Calculated properties

Calculations on NbRh3 (Pm-3m) with r2SCAN meta-GGA yield an average linear thermal expansion coefficient at 300 K of 7.9 10⁻⁶/K, a mean coefficient of linear thermal expansion from 300 to 1000 K of 8.3 10⁻⁶/K, a fully quasi-harmonic thermal expansion coefficient at 300 K of 8.3 10⁻⁶/K, an electronic contribution to the CTE of 0.1 10⁻⁶/K, an average Gruneisen parameter at 300 K of 2.33 and an isochoric temperature derivative of pressure at 300 K of 6.4 MPa/K.